Calculated properties

an O vacancy with 2 N in place of 2 O beside it near the interface of Al2O3 on Al0.25Ga0.75N(0001) (0.8 Å into the amorphous Al2O3 from interface 1, the Ga face, (0001), of Al0.25Ga0.75N against Al2O3) was studied in r²SCAN (remark: one site in one model; one charge is only metastable; the glass itself may hold the carrier; the same calculation in HSE06 missed its lab check), where its defect transition level (+4/+3) above EV of Al₀.₂₅Ga₀.₇₅N equals -0.57 eV, its defect transition level (+3/+1) above EV of Al₀.₂₅Ga₀.₇₅N equals -0.12 eV and its defect transition level (+2/+1) above EV of Al₀.₂₅Ga₀.₇₅N equals -0.48 eV.
Within non-spin-polarized r2SCAN+rVV10//rev-vdW-DF2, PH₃* decomposition to PH₂* + H* on Mo₅Si₃(110) (remark: the same calculation in rev-vdW-DF2 missed its lab check; these minima needn't be the lowest) is found to have a ΔE‡_fwd relative to the local minimum adjoining the TS on the reactant side of 0.036 eV and an activation energy for the back reaction from the local minimum just after the saddle point of 0.229 eV.